| crystal | symmetry | system | functional | remark | electron band mass [m0] |
|---|---|---|---|---|---|
| Na2CO3 | C2/m, #12 | +3% uniaxial strain along [001] | mBJ | - | 3.42 |
| Sn3Sr2BaO9 | P4/mmm, #123 | -3% biaxial strain in the (001) plane | DFT (PBEsol) | - | 0.22 |
| Ta2O5 | Cmmm | -0.8% uniaxial strain along [100] | DFT (PBE) | doubtful | 0.42 |
| Ti2ZrBa3O9 | Pmm2, #25 | -2% uniaxial strain along [001] | DFT (r2SCAN) | - | 0.87 |